gaseous Fe(C15H19)2 (C15H19 has SMILES CC(C)c1c[c-](C(C)C)c2ccccc12), from the crystal with space group P21/c, 4 formula units per primitive cell / r²SCAN on an unrelaxed geometry taken from a crystal / energy of the S = 1 state relative to the S = 0 state: 91 kJ mol⁻¹ / energy of the S = 2 state relative to the S = 0 state: 189 kJ mol⁻¹